Calculations on Sr4AlGaTe8 (Pm) with TM (remark: doubtful: it includes the strain energy of another functional's geometry) yield an energy of mixing ΔE$_{mix}$ (reference states: Sr$_{2}$GaTe$_{4}$ and Sr$_{2}$AlTe$_{4}$, both in space group P21/m) of 0.085 meV per atom.